First-principles data

crystal	symmetry	case	functional	remark	E$_{form}$ [eV]
nevskite (BiSe)	P$\bar{3}$m1, No. 164	neutral Bi-on-Se antisite (site 3 of 3), 36-site supercell, μ_Bi at the Bi-rich limit	PBE+D3(BJ)	-	0.19
Ba3 Hf1 O9 Pb2	P4/mmm, No. 123	neutral O vacancy defect (site 2 of 4), 30-atom supercell, referenced to the pure elements	MACE-MPA-0 (machine-learned potential)	-	3.00
Si2N2O	Cmc21	neutral N vacancy, 30-atom cell, from the pure elements	DFT-PBE	doubtful: it includes the strain energy of another functional's geometry	5.40
wurtzite SnC	-	neutral C vacancy defect, 36-site supercell, μ_Sn at the Sn-rich limit	DFT (LDA)	doubtful: it includes the strain energy of another functional's geometry	2.36
Ba3 O7 Zr2	I4/mmm, No. 139	neutral Zr vacancy defect, 24-atom supercell, referenced to the pure elements	DFT (r2SCAN)	-	16.89
C1 N2 Ta6	P312, No. 149	neutral N vacancy defect (site 1 of 2), 27-atom supercell, referenced to the pure elements	PET-OMAD-S (machine-learned potential)	-	3.71
Ca1 O4 Pt3	Pm$\bar{3}$n, No. 223	neutral Pt-on-Ca antisite, 32-atom supercell, referenced to the pure elements	DFT-PBE	-	8.94
PtCo2Si6	Immm	neutral Pt interstitial, 36-atom cell, from the pure elements	PET-OMat-S (machine-learned potential)	-	0.25
S6 Sn1 Ta3	P6$_{3}$/mcm, No. 193	neutral Ta vacancy defect (site 2 of 2), 40-atom supercell, referenced to the pure elements	PET-OMAD-S (machine-learned potential)	-	4.95
CaF2-type CoSi$_{2}$	-	neutral interstitial Co, 24-site supercell, μ_Si at the Si-rich limit	DFT-PBEsol	-	1.24
Al1 N2 Sc1	P3m1, No. 156	neutral N vacancy defect (site 7 of 8), 48-atom supercell, referenced to the pure elements	PET-OMat-S+D3(BJ) (machine-learned potential)	-	3.58
Hf1 S2 Se2 W1	P3m1, No. 156	neutral Se vacancy defect (next to 3 W), 24-atom supercell, referenced to the pure elements	rVV10	-	3.47